First-principles data

Lu on Hf's site next to W on Hf's site in monoclinic HfO2 (space group P21/c) (charge -1, spin 1, about C1 symmetry, nucleus: Hf with 7 O at 2.05 to 2.25 Å, 3.41 Å from the atom with the most spin) was studied in PBEsol on HSE06 geometries (remark: hardly checked against measurements for such a metal; the isotropic part lacks core polarization), where its isotropic ¹⁷⁷Hf hyperfine coupling a equals 10.1 MHz and its axial ¹⁷⁷Hf hyperfine coupling b (A∥ = a + 2b) equals -0.27 MHz.